DFT results

Mo2S4Se2W [P3m1], ε_[1-100] = +1.5%, uniaxial | rev-vdW-DF2 | effective mass of electrons 0.64 mₑ
Be2Zn3Se2Te3 [R3m] | r²SCAN | effective mass of electrons 0.17 mₑ
TaNbO5 [P21/m] | GGA-PBEsol | effective mass of electrons 0.56 mₑ
AlCd3GaO8Sn [Cm], ε_biax = +2% in the (010) plane | GGA-PBE | effective mass of electrons 0.16 mₑ
GeSe, 2D sheet | revTPSS (remark: doubtful) | effective mass of electrons 0.12 mₑ
ordered AlP0.25As0.75 [Pmm2] | PBEsol+D3(BJ) | effective mass of electrons 0.29 mₑ
Tl2SnCl6 [Fm-3m], on the lattice of K2SnCl6 | GGA-PBE | effective mass of electrons 0.54 mₑ
wurtzite GaN [P6_3mc], ε_biax = +1% in the (0001) plane | GGA-PBEsol | effective mass of electrons 0.15 mₑ; vs experiment: unstrained GaN (P63mc): electron mass = 0.2 m_e
HfGeSi2O8 [Pm], -1.5% biaxial strain in the (010) plane | GGA-PBEsol | effective mass of electrons 0.59 mₑ
O9Pb3Ti2Zr [Pm] | GGA-PBE (remark: doubtful) | effective mass of electrons 1.12 mₑ
orthorhombic MgGeN2 [Pna21], -2.25% biaxial strain in the (001) plane | GGA-PBE | effective mass of electrons 0.25 mₑ
Al2LaO6Sc [R32] | GGA-PBE | effective mass of electrons 2.13 mₑ
MgPb4S3Se2 [Cm], under +4.5% shear between [001] and [010] | GGA-PBEsol | effective mass of electrons 0.21 mₑ
Sc2Se2Te, 2D sheet, ε_biax = +0.75% in plane | GGA-PBE | effective mass of electrons 0.58 mₑ
O6Pb2SnZr [Pmm2], in the Pb2TiSnO6 lattice | GGA-PBEsol | effective mass of electrons 0.32 mₑ
ordered Cs0.5Rb0.5GeBr3 [Pm] | GGA-PBEsol | effective mass of electrons 0.57 mₑ
Li2O7W2 [P-1], ε_biax = +2% in the (001) plane | GGA-PBEsol | effective mass of electrons 3.37 mₑ
Cd3MnTe4 [Pmm2] | r2SCAN+rVV10 | effective mass of electrons 0.14 mₑ
CsCu3S2 [P-3m1] | PBE+D3+SOC | effective mass of electrons 0.49 mₑ
WO3 [Cmcm], -3% uniaxial strain along [100], other dimensions held | GGA-PBEsol | effective mass of electrons 0.34 mₑ; vs experiment: unstrained WO3 (P21/c): electron mass = 0.9 m_e (298 K, approximate value)
Bi2O8SbV [I-4], in the Bi2VAsO8 lattice | GGA-PBEsol | effective mass of electrons 2.23 mₑ
ordered Ga0.25Al0.75As [Cm], under +4.5% shear between [001] and [010] | GGA-PBE | effective mass of electrons 0.13 mₑ
ordered Hf0.5Zr0.5S2 [P-3m1], ε_biax = +2.4% in the (0001) plane | PBE+D3(BJ) | effective mass of electrons 0.79 mₑ
CuGaS2 [P6_3/mmc] | MS2 | effective mass of electrons 0.29 mₑ; vs experiment: CuGaS2 (I-42d): electron mass = 0.13 m_e (phase-shift-difference)
CdMg5O6 [C2/m], ε_biax = +1.5% in the (001) plane | DFT-LDA | effective mass of electrons 0.31 mₑ
AlHO2 [Pa-3], ε_[001] = +0.8%, uniaxial | r²SCAN | effective mass of electrons 0.38 mₑ
CaMn2O4 [C2/c] | WC | effective mass of electrons 1.32 mₑ
CsRbLi4Cl6 [C2/m], +1% biaxial strain in the (001) plane, other dimensions held | GGA-PBE | effective mass of electrons 0.44 mₑ
Li2TaNbO6 [Pmm2] | GGA-PBEsol (remark: doubtful) | effective mass of electrons 0.47 mₑ
ordered Sn0.25Ge0.5Si0.25O2 [C2] | GGA-PBEsol | effective mass of electrons 0.53 mₑ
ordered Mg0.6Zn0.4S [Immm], ε_[010] = -2%, uniaxial | GGA-PBEsol | effective mass of electrons 0.30 mₑ
CO4Si [I4_1md] | GGA-PBEsol | effective mass of electrons 0.48 mₑ